wurtzite aluminum nitride, Al-on-N antisite defect, charge +1, spin 3/2, about C3v symmetry, nucleus: Al with 4 N at 1.85 to 1.95 Å and 1 Al at 2.61 Å, 4.58 Å from the atom with the most spin, mean of 3 alike
functional: DD-PBE0 on HSE06 geometries
remark: the sign means little, as η is near 1
²⁷Al quadrupolar coupling constant: -7.22 MHz

α-alumina (space group R-3c, #167), Fe incorporated on the Al sublattice, charge 0, spin 5/2, about C3 symmetry, nucleus: Al with 6 O at 1.85 to 1.98 Å, 3.47 Å from the atom with the most spin, mean of 3 alike
functional: DD-PBE0 on HSE06 geometries
remark: the sign means little, as η is near 1
²⁷Al quadrupolar coupling constant: 2.31 MHz